Computed values

molybdenum (110) (clean starting surface, added chlorine coverage 7.2 nm⁻²), recoil ejection of MoCl from the surface, outward normal recoil on the MoCl moiety as a whole, bridging ligands shared with neighbours included, surface coordination 10 Mo-Mo/1 Mo-Cl/2 Cl-Mo, Mo 1.90 Å down from the highest atom, 0.84 nm² surface cell, 0 K, 10.42 eV, one trajectory
functional: r2SCAN molecular dynamics
greatest force pulling the MoCl back: 5.34 eV/Å
rise of the MoCl at the greatest force: 0.91 Å
angle of its flight from the normal (as the MoCl comes clear): 48 degrees
kinetic energy of its lateral motion (as the MoCl comes clear): 0.32 eV
kinetic energy of its rotation and vibration (as the MoCl comes clear): 0.44 eV
kinetic energy of the slab (as the MoCl comes clear): 1.42 eV